Calculated properties

Calculations on a Ru(0001)/CaGa<sub>4</sub>O<sub>7</sub>(100) stack with r²SCAN+rVV10 (remark: this method failed a lab check: work of separation) yield a W<sub>sep</sub> of 2.16 J m-2.